At the rev-vdW-DF2 level, the band of the bend of CH bonded to two C and Ir (mixed with the C-C stretch of CH bonded to two C and Ir; skeletal bend at CH bonded to two C and Ir; the 5th highest in wavenumber of 6 such; one mode per cell) at the reacting site after the step Pt(MeCp)Me3 → Pt(MeCp)Me2* + Me* on bare iridium (111) substrate (1.0 nm² surface cell) (remark: such values missed their lab check in r2SCAN+rVV10; other bonds also changed, which the equation doesn't show; the product may have lower forms) shows a harmonic vibrational frequency of 700 cm^-1. At the PW6B95-D3(BJ)//ωB97X-D3(BJ) level, the gas-phase reaction RuO(OH)2F2 + H2O → RuO(OH)3F + HF (remark: the same calculation in ωB97M-V missed its lab check on transition metals' reaction enthalpies) shows an enthalpy of reaction at 298 K of -19.4 kJ/mol.